When the (0001) face of tin(IV) oxide (SnO2) (space group P3_221) (d_slab = 6.4 Å) is calculated with HSE06@PBE, the electron affinity is 6.48 eV. In experiments on SnO2 (phase not stated), the electron affinity is 4.3 eV (conduction band minimum relative to vacuum).
When In4AsSb3 (space group P-43m) is calculated with PBEsol, the calculated band gap is 0.00 eV.
We ran LDA on GaSc2BN4 (space group Aem2) (remark: doubtful: it includes the strain energy of another functional's geometry) and found that its energy of formation is -1.38 eV/atom.
We ran SCAN on P_i^{×} in Ga4P3As (space group P-4m2) (32-atom cell, μi = μi(pure element)) (remark: doubtful: it includes the strain energy of another functional's geometry) and found that its defect formation energy is 3.43 eV.
We ran LDA on a two-dimensional crystal of HfSeTe (space group P3m1) (layer count 2) (remark: doubtful) and found that its work function is 5.13 eV.
When the (010) surface of ZnGeN2 (space group P21/c) (6.4 Å film) is calculated with MACE-MPA-0 (machine-learned potential), the surface energy is 1.28 J/m2.
When a sheet of 4H-SnS2 (space group P63mc) (3 layers) is calculated with HSE06@PBE, the ionization energy is 7.22 eV. Experimentally, SnS2 (P-3m1) has an ionisation energy of 6.54 eV.
When the (100) CdZn4SSe4 surface (space group Imm2) (d_slab = 8.0 Å) is calculated with RPBE, the electron affinity is 3.64 eV.